{"compound": "hydrogen at the Σ3 (112)[1-10] symmetric tilt grain boundary in fcc aluminum", "system": "one solute per 0.78 nm² of boundary area", "method": "r2SCAN", "remark": "this method missed its lab check", "min E_seg vs. interstitial solute in bulk Al (E_seg < 0: segregation favored) [eV]": -0.34}